crystal; system; theory; remark; core-level Ga 2p binding-energy shift (relative to its element's mean in the defect-free film) [eV]
amorphous GaZnO_x (Ga/Zn = 5/1); "Ga atom (neighbours O at 1.79, 1.79, 1.88 and 1.95 Å; nearest metal Ga at 2.62 Å; 2.44 Å from the defect) at an O vacancy (charge +2; the missing O was bonded to 2 Ga and 1 Zn; nearest metals Zn at 2.1 Å, Ga at 2.4 Å, Ga at 2.6 Å, Ga at 2.9 Å and Ga at 3.2 Å)"; r2SCAN ΔSCF; "not checked against measurements; a learned potential made the glass; without the cell's charged background, about 0.2 eV higher per unit of positive charge"; 0.62